Q: What does DD-r2SCAN give for the La_{Hf}-Cu_{i} complex in monoclinic hafnium oxide (spin state with total moment 1 μB for defect charge -1 and 0 μB for defect charge -2) (remark: one charge is never the lowest (negative U); the host also self-traps holes; such values missed their lab check)?
A: The emission FWHM at 0 K for hole capture in charge state -2 is 0.51 eV.

Task: estimate the LAK on r2SCAN geometries result for a Zn atom (bonded to 4 O; 3.39 Å from the defect) at an O vacancy holding two H (charge +2; as one H on metal and a hydroxyl; the missing O was bonded to 1 In, 1 Ga and 2 Zn; nearest metals Zn at 2.0 Å, Zn at 2.0 Å, In at 2.2 Å, Ga at 2.4 Å and Zn at 3.4 Å) in amorphous phase of In-Ga-Zn-O with 1:1:2 cation stoichiometry (remark: such values missed their lab check; a learned potential made the glass).
Answer: ⁶⁷Zn quadrupolar coupling constant C_Q -25.0 MHz

Q: What does r²SCAN give for interstitial oxygen near the interface between amorphous HfO2 and the underlying amorphous InGa3Zn2O8 (in a-HfO2, 0.1 Å from interface 2, nearest neighbours 1 In + 2 O (q = +2) and 2 Ga + 1 In + 1 Zn (q = -2)) (remark: one site in one model; one charge is only metastable; the glass itself may hold the carrier; the defect moves or rebonds away from this site; the same calculation in HSE06 missed its lab check)?
A: The (0/-1) charge transition level above the VBM of amorphous InGa3Zn2O8 is 1.81 eV.

Task: estimate the PBEsol result for the band of the bend of OH bonded to Hf and Si (mixed with the Si-O stretch of OH bonded to Si; one mode per cell) at the reacting site before the step O-Hf(OMe)3* → O-HfH(OMe)2* + H2C=O (earlier: Hf(OMe)4 monomer binds at O-H and loses OMe as MeOH) on α-cristobalite SiO2(101) with 4.9 single silanols per nm² (1.6 nm² cell) (remark: not checked against measurements; rough, from few k-points).
Answer: sum of the two in-plane components of the infrared intensity per cell 140 km/mol

Task: estimate the RPBE-D3//r2SCAN+rVV10 result for AsH3 adsorbate on a clean AlN(10-10) substrate (coverage 1.08 per nm², reacted: split into AsH2 (on Al) and H (on N), 1 As-H bond opened) (remark: not checked against measurements; other products may be lower).
Answer: reactive adsorption energy E_ads vs. gas-phase adsorbate (more negative = stronger binding) -1.98 eV

Q: What does ωB97X-D3(BJ) give for the gas-phase abstraction Ru(CH3)Cp(CO)2 + NH2 → Ru(CH2)Cp(CO)2 + NH3?
A: The R_C–H (reacting bond in reactant 1) is 1.10 Å, the Mayer bond order of the reacting C-H bond in the first reactant is 0.96, the Ru Hirshfeld charge (first reactant) is 0.33 e and the Hirshfeld charge of the reaction-site C atom in the first reactant is -0.25 e.

Task: estimate the transition-state theory on HSE06-D3(BJ)//r2SCAN+rVV10 result for the etch step (*Si)2(*SiBr)SiBr + H2O(g) → (*Si)2SiBr(OH) + *SiHBr (H2O breaking the Si-Si dimer bond) on silicon (100) surface in the 2×1 reconstruction with one bromine atom at each end of every dimer (1.18 nm² supercell) (remark: r2SCAN+rVV10 missed its lab check on barriers).
Answer: log10 of the elementary-step rate constant in s⁻¹ from the adsorbed state at T = 25 °C -17.8 and log10 of the elementary-step rate constant in s⁻¹ from the adsorbed state at T = 250 °C -5.2

Task: estimate the r2SCAN+rVV10//rev-vdW-DF2 result for the reaction Ir(hfac)(a) + H(a) → Ir(a) + Hhfac(a) on Ir(111) (Hhfac: hexafluoroacetylacetone (enol), hfac: hexafluoroacetylacetonate) (remark: this method puts whole depositions too far uphill).
Answer: surface reaction energy ΔE, each adsorbate in its own cell 0.20 eV